Simulation summary

Task: estimate the SevenNet-l3i5 (machine-learned potential) result for tetragonal Ni₂CuIn [#123].
Answer: polycrystalline shear modulus in the Voigt-Reuss-Hill approximation 48.11 GPa, VRH-averaged elastic modulus E 130.0 GPa, stiffness matrix element C11 194.7 GPa, stiffness matrix element C12 124.4 GPa, stiffness matrix element C13 125.3 GPa and stiffness matrix element C33 170.9 GPa